Computed values

RbLiNpBr₆ (rubidium lithium neptunium bromide) [No. 163] by r²SCAN+U => opposite-spin valence band edge below the VBM 0.19 eV, opposite-spin conduction band edge above the CBM 0.80 eV
TaNb8 [I4/mmm] by r2SCAN => bulk resistivity times mean free path along the axis where the product is largest 5.22 ×10⁻¹⁶ Ω m²